With LAK on r2SCAN geometries, we obtain for an O atom (bonded to 2 In and 1 Zn; 3.61 Å from the defect) at interstitial H (charge +1; as a hydroxyl; nearest metals Ga at 2.3 Å, Zn at 2.6 Å, In at 2.8 Å, In at 2.9 Å and In at 3.0 Å) in amorphous InGaZnO4 (remark: such values missed their lab check; a learned potential made the glass; includes a lasting rearrangement of the glass) a quadrupole coupling C_Q of ¹⁷O of 3.67 MHz.
With r²SCAN, we obtain for an O atom (bonded to 3 In and 1 Zn; 3.92 Å from the defect) at interstitial H (charge +1; as a hydroxyl; nearest metals Zn at 2.4 Å, In at 2.5 Å, In at 2.7 Å, Ga at 3.0 Å and In at 3.0 Å) in amorphous mixed oxide of indium, gallium and zinc in the atomic proportions 3:1:2 (remark: such values missed their lab check; a learned potential made the glass) a quadrupole coupling C_Q of ¹⁷O of -2.59 MHz and a field-gradient asymmetry η of 0.42.
With LAK on r2SCAN geometries, we obtain for an O atom (bonded to 3 Ga; 1.70 Å from the defect) at interstitial H (charge -1; as a hydroxyl; nearest metals Ga at 2.5 Å, Ga at 2.6 Å, Ga at 2.6 Å, Ga at 2.6 Å and In at 2.6 Å) in amorphous mixed oxide of indium, gallium and zinc in the atomic proportions 1:2:1 (remark: such values missed their lab check; a learned potential made the glass; metals trap two of the electrons, and in HSE06 such forms are almost never as stable as charge +1) a quadrupole coupling C_Q of ¹⁷O of -3.88 MHz.
With HSE06 on r2SCAN geometries, we obtain for an O atom (bonded to 1 In and 3 Zn; 2.83 Å from the defect) at an O vacancy (charge 0; the missing O was bonded to 1 In, 1 Ga and 1 Zn; nearest metals Ga at 1.5 Å, In at 1.7 Å, Zn at 2.3 Å, In at 3.2 Å and Zn at 3.4 Å) in amorphous mixed oxide of indium, gallium and zinc in the atomic proportions 4:2:3 (remark: such values missed their lab check; a learned potential made the glass) a quadrupole coupling C_Q of ¹⁷O of -1.74 MHz.
With r²SCAN, we obtain for an O atom (bonded to 1 In and 3 Zn; 2.64 Å from the defect) at an O vacancy holding two H (charge +2; as one H on metal and a hydroxyl; the missing O was bonded to 2 In and 2 Zn; nearest metals In at 2.0 Å, Zn at 2.5 Å, In at 2.8 Å, Zn at 3.1 Å and Zn at 3.5 Å) in amorphous mixed oxide of indium, gallium and zinc in the atomic proportions 1:1:2 (remark: such values missed their lab check; a learned potential made the glass) a quadrupole coupling C_Q of ¹⁷O of 2.62 MHz and a field-gradient asymmetry η of 0.38.
Calculations on an O atom (bonded to 2 Ga and 1 Zn; 3.62 Å from the defect) at an O vacancy holding two H (charge +2; as one H on metal and a hydroxyl; the missing O was bonded to 2 In and 1 Ga; nearest metals Ga at 1.9 Å, In at 2.1 Å, In at 2.2 Å, Ga at 3.2 Å and Ga at 3.2 Å) in amorphous mixed oxide of indium, gallium and zinc in the atomic proportions 1:3:2 with LAK on r2SCAN geometries (remark: such values missed their lab check; a learned potential made the glass) yield a quadrupole coupling C_Q of ¹⁷O of 4.97 MHz.
Calculations on an O atom (bonded to 1 In and 2 Ga at 1.85 to 2.24 Å) in amorphous mixed oxide of indium, gallium and zinc in the atomic proportions 2:1:1 (defect-free, quenched sample 6) with LAK on r2SCAN geometries (remark: such values missed their lab check; a learned potential made the glass) yield a quadrupole coupling C_Q of ¹⁷O of 5.13 MHz.